Formula; Symmetry; System; Method; Result
Mg2MnF6; P-31m; T = 300 K; r2SCAN+U; "50% quantile of the κL-weighted phonon frequency distribution for a 100 nm grain size 105 1/cm; 90% quantile of the κL-weighted phonon frequency distribution for a 100 nm grain size 271 1/cm"
ordered Sr0.5Ca0.5P; P-62m; -; HSE06 + spin-orbit coupling; "undoped conductivity σ divided by scattering time τ at 600 K 0.00012 ×10¹⁸ per Ω m s; undoped conductivity σ divided by scattering time τ at 900 K 0.0096 ×10¹⁸ per Ω m s"